* strontium disilicide (SrSi2) [P6_3mc, hexagonal]: PET-MAD-S 1.6 (machine-learned potential) lowest zone-centre optic mode frequency (negative when imaginary) 72.56 cm-1
* Co3CuAl2 [P4mm]: optB88-vdW near-Fermi-level density of states (DOS, window half-width ≈ 0.2 eV) 0.770 states/eV per atom, electron spin polarization in an energy window around EF -41.21 %, maximum atom-resolved spin moment 1.330 Bohr magnetons